First-principles data

a-HfO2 (6.7 OH/nm²), surface Hf atom (bonded to 7 O, and to F of the adsorbate; 4.4 Å below the adsorbate-free surface's top heavy atom; one of 2 alike) beside reacted ClF3 (split into ClF (with no bond to the surface) and 2 × F (on Hf)), surface coverage 0.84 nm⁻² by r2SCAN on r2SCAN+rVV10 geometries (remark: one small patch, and a learned potential made the glass; other products may be lower) → ground-state partial charge on Hf from Bader analysis 2.62 e, Bader charge of Hf with the core hole (hole charge included) 2.77 e, range (max − min) of Hf 4f7/2 shifts over like atoms in the initial-state approximation 0.08 eV